First-principles data

Within r2SCAN meta-GGA, hexagonal TcCo3 intermetallic (#194) is found to have a net magnetization of 0.00 μ_B/atom.
CsLi2I3 (P-4m2) was studied in r2SCAN meta-GGA, where its net magnetization equals 0.00 μ_B/atom.
Within r2SCAN meta-GGA, rhombohedral Li2RhIn2 intermetallic (#166) is found to have a net magnetization of 0.00 μ_B/atom.
Within r2SCAN meta-GGA, calcite-type scandium orthoborate is found to have a net magnetization of 0.00 μ_B/atom.
Within HSE06 hybrid DFT, monoclinic Ra2LaNbO6 (radium lanthanum niobium oxide) (#12) is found to have a net magnetization of 0.00 μ_B/atom.
Within r2SCAN meta-GGA, cubic Mg2Ni6B (magnesium nickel boride) (#225) is found to have a net magnetization of 0.06 μ_B/atom.
tetragonal LiBC2O6 (#122) was studied in HSE06 hybrid DFT, where its net magnetization equals 0.00 μ_B/atom.
Within r2SCAN meta-GGA, trigonal MnFe2O6 (manganese iron oxide) (#149) is found to have a net magnetization of 0.11 μ_B/atom.
trigonal NaLiMnO2 (sodium lithium manganese oxide) (#156) was studied in r2SCAN meta-GGA, where its net magnetization equals 0.00 μ_B/atom.
Within r2SCAN+U, monoclinic Na4BiNiO6 (sodium bismuth nickel oxide) (#5) (remark: the magnetic order is undecided) is found to have a net magnetization of 0.08 μ_B/atom.
NaMn2O4 (P4122) was studied in r2SCAN meta-GGA, where its net magnetization equals 0.00 μ_B/atom.
Within r2SCAN meta-GGA, orthorhombic URuB4 (uranium ruthenium boride) (#65) is found to have a net magnetization of 0.00 μ_B/atom.
rhombohedral LiYP2Se6 (#146) was studied in r2SCAN+D4, where its net magnetization equals 0.00 μ_B/atom.
Within HSEsol, rhombohedral CaCu4P2 (calcium copper phosphide) (#166) is found to have a net magnetization of 0.00 μ_B/atom.
cubic Mg2CoH6 (magnesium cobalt hydride) (#225) was studied in r2SCAN meta-GGA, where its net magnetization equals 0.07 μ_B/atom.
Within r2SCAN meta-GGA, Zr4CoBe (I422) (remark: the magnetic order is undecided) is found to have a net magnetization of 0.03 μ_B/atom.
Within r2SCAN+rVV10, tetragonal Cs2NaI7 (cesium sodium iodide) (#139) is found to have a net magnetization of 0.00 μ_B/atom.
Within r2SCAN0, Cs2NaLuCl6 double perovskite (#225) is found to have a net magnetization of 0.00 μ_B/atom.
Within r2SCAN meta-GGA, tetragonal Be5Cl6F4 (#82) is found to have a net magnetization of 0.00 μ_B/atom.
Within r2SCAN+U, tetragonal K2HgMnCl6 (potassium mercury manganese chloride) (#87) is found to have a net magnetization of 0.00 μ_B/atom.
Within r2SCAN meta-GGA, Rb2CuBr6 (C2/c) is found to have a net magnetization of 0.00 μ_B/atom.
LiSrH3 (P63/mmc) was studied in r2SCAN meta-GGA, where its net magnetization equals 0.00 μ_B/atom.
orthorhombic AgHCl3 (#62) was studied in r2SCAN meta-GGA, where its net magnetization equals 0.00 μ_B/atom.
Within GGA-PBE, triclinic KAl2S2I3 (#2) is found to have a net magnetization of 0.00 μ_B/atom.
Within r2SCAN meta-GGA, tetragonal Cs2Rb2Al3F13 (cesium rubidium aluminum fluoride) (#123) is found to have a net magnetization of 0.00 μ_B/atom.
Within r2SCAN meta-GGA, tetragonal BaCu2Sb2 (barium copper antimonide) (#139) is found to have a net magnetization of 0.00 μ_B/atom.
Within r2SCAN+rVV10, orthorhombic Y4P3 (yttrium phosphide) (#65) is found to have a net magnetization of 0.00 μ_B/atom.
Within r2SCAN+rVV10, ilmenite-type TiSnO3 (R-3) is found to have a net magnetization of 0.00 μ_B/atom.
Within GGA-PBE, rhombohedral Cr2BPS6 (#146) is found to have a net magnetization of 0.00 μ_B/atom.
Within GGA-PBEsol, orthorhombic copper silver sulfide (AgCuS) (#62) is found to have a net magnetization of 0.00 μ_B/atom.
trigonal KLaCu2As2 (potassium lanthanum copper arsenide) (#164) was studied in DFT-LDA, where its net magnetization equals 0.00 μ_B/atom.
Within r2SCAN+U, monoclinic CrGeO4 (#8) is found to have a net magnetization of 0.33 μ_B/atom.